Simulation summary

BaCa2I6 (R-3m), on the lattice of BaPb2I6
functional: DFT (r2SCAN)
calculated electronic band gap: 3.54 eV

NaSe (P6₃/mmc), lattice fixed to that of NaS
functional: DFT-PBEsol
calculated electronic band gap: 0.00 eV